We ran ωB97M-V//r²SCAN+rVV10 on BEt3 adsorbed on α-cristobalite SiO2(101) with 4.9 single silanols per nm² (coverage 0.61 per nm², intact) (remark: the same calculation in r2SCAN+rVV10 missed its lab check) and found that its E_ads (negative for stable adsorption) is -0.59 eV.
When the reaction O-[C3H9Si]* + Hf(NMe2)4 → O-Hf(NMe2)3* + [C3H9Si]NMe2 (Hf(NMe2)4 = tetrakis(dimethylamido)hafnium) at a full inhibitor layer of hexamethyldisilazane (bound by SiMe3(NHSiMe3) + H* → SiC3H9* + SiC3H11N; 2.5 per nm²), less one molecule per cell, on amorphous HfO2 surface bearing 6.7 OH groups per nm² (supercell area 1.19 nm², p_gas = 10 Pa) is calculated with transition-state theory on ωB97M-V//r²SCAN+rVV10 (remark: not checked against measurements; from a constrained structure, not a true saddle; one patch of a glass that a learned potential made; other bonds change too; with estimated vibrations), the common logarithm of the net per-site reaction rate in s⁻¹ at 150 °C, competition from other reactions ignored is -5.4, the common logarithm of the net per-site reaction rate in s⁻¹ at 250 °C, competition from other reactions ignored is -5.9 and the common logarithm of the net per-site reaction rate in s⁻¹ at 350 °C, competition from other reactions ignored is -6.2.
When a Ga atom (bonded to 4 O; 3.09 Å from the defect) at interstitial H (charge -1; as H on metal; nearest metals Ga at 1.5 Å, Ga at 2.8 Å, Zn at 3.0 Å, Ga at 3.1 Å and Zn at 3.7 Å) in reduced-density amorphous InGaZnO4 (ρ = 5.24 g cm⁻³) is calculated with LAK on r²SCAN geometries (remark: such values missed their lab check; a learned potential made the glass; usually not the lowest form at this charge), the ⁷¹Ga NMR quadrupolar coupling parameter C_Q is -14.0 MHz.
We ran transition-state theory on optB88-vdW//r²SCAN+rVV10 on the reaction Si-H* + MoCp2H2 → Si-MoH(C5H5)2* + H2 (MoCp2H2 = bis(cyclopentadienyl)dihydridomolybdenum) on Si(100)-(2×1):H with one H per dimer atom (supercell area 1.18 nm², p_gas = 10 Pa) (remark: r2SCAN+rVV10 missed its lab check on sticking probabilities; with estimated vibrations) and found that its common logarithm of the net per-site reaction rate in s⁻¹ at 150 °C, competition from other reactions ignored is -14.1, its common logarithm of the net per-site reaction rate in s⁻¹ at 250 °C, competition from other reactions ignored is -11.5, its common logarithm of the net per-site reaction rate in s⁻¹ at 350 °C, competition from other reactions ignored is -9.8 and its common logarithm of the net per-site reaction rate in s⁻¹ at 450 °C, competition from other reactions ignored is -8.5.
When the gas-phase reaction Pt(EtCp)Me3 → PtMe3 + EtCp is calculated with ωB97M(2)//PBE0-D3(BJ) (remark: not checked against measurements; far from the other functionals), the DH_298 (bond dissociation enthalpy) is 344.9 kJ mol⁻¹.
We ran r²SCAN+rVV10 on the reaction Mo(NMe2)4 → Mo(NMe2)3* + NMe2* (Mo(NMe2)4 = tetrakis(dimethylamido)molybdenum) at a full inhibitor layer of acetic acid (bound by AcOH → C2H3O* + O* + ½ H2; 3.9 per nm²), less one molecule per cell, on pristine Mo(110) (1.54 nm² of surface per supercell) (remark: not checked against measurements; the adsorbed precursor is ionized, so this holds only at about one per cell) and found that its activation barrier from the adsorbed state is 0.19 eV.
We ran HSE06 on wurtzite AlN co-doped with Mg (12.5% of cation sites) and Ti (12.5% of cation sites) (zero stress, one Al36Mg6Ti6N48 special quasirandom structure (SQS)) (remark: the same calculation in r2SCAN+rVV10 missed its lab check) and found that its ε∞,⊥ is 4.58 and its optical dielectric constant along the c-axis is 4.86.
When the N(O)-C(O) complex in corundum (Al2O3) (charge +1, spin 1, about C1 symmetry, nucleus: Al with 4 O at 1.75 to 2.18 Å, 1 N at 1.90 Å and 1 C at 2.02 Å, 2.02 Å from the atom with the most spin) is calculated with DD-PBE0 on HSE06 geometries (remark: the ground state is unsure; the isotropic part lacks core polarization), the isotropic component of the aluminum-27 hyperfine interaction is -23.3 MHz and the b(²⁷Al) = (A∥ − A_iso)/2 is 4.09 MHz.
When Ru(C6H6)(chd) adsorbed on Ru(0001) precovered with 2.5 CN per nm² (1.59 nm² cell, chd: 1,3-cyclohexadiene) is calculated with rev-vdW-DF2, the sum of net atomic Bader charges over the adsorbate is 0.10 e, the ΔWF on adsorption is -1.30 eV and the ω_max of the adsorbate (harmonic) is 3104 1/cm.